Calculated properties

[hybrid DFT (HSE06)] NiNb (Pm-3m): calculated bandgap energy = 0.00 eV